Calculated properties

- Ca3 Rh1 in Pnma, (010) slab, 9.3 Å film: r2SCAN meta-GGA density of electronic states g(E) within roughly 0.2 eV on either side of the Fermi level 0.418 states/eV per atom
- Al3 Mo5 in I4/mcm, (001) slab, 11.1 Å film: optB88-vdW density of electronic states g(E) within roughly 0.2 eV on either side of the Fermi level 0.732 states/eV per atom
- Au3 Sc1 in Pmmn, (100) slab, 4.8 Å film: TASK density of electronic states g(E) within roughly 0.2 eV on either side of the Fermi level 0.439 states/eV per atom
- Ir2Ni8Zn in C2/m, (001) surface, 10.9 Å film: HSE06 hybrid DFT density of electronic states g(E) within roughly 0.2 eV on either side of the Fermi level 0.251 states/eV per atom, spin polarisation near the Fermi level -7.74 %, maximum local spin moment 1.112 μ_B